First-principles data

r2SCAN+rVV10 predicts that TiO2(110) (rutile, initially clean) + 3.5 HF(ads) per nm² (in-plane supercell area: 1.15 nm2) (remark: a rebuilt layer, which a real surface needn't reach; from a provisional projection; sensitive to the slab's thickness) has a mean F-Ti ICOHP for added fluorine bonded to 2 Ti of -3.22 eV and an ICOBI-derived mean bond order of F–Ti bonds formed by added F having 2 Ti in the first coordination shell of 0.38.
r2SCAN+rVV10 predicts that TiN(100) + 1.4 F/nm² (adsorbed on the bare surface) (in-plane supercell area: 0.71 nm2) (remark: from a provisional projection) has a mean F-Ti ICOHP for added fluorine bonded to 1 Ti of -5.68 eV and an ICOBI-derived mean bond order of F–Ti bonds formed by added F having 1 Ti in the first coordination shell of 0.79.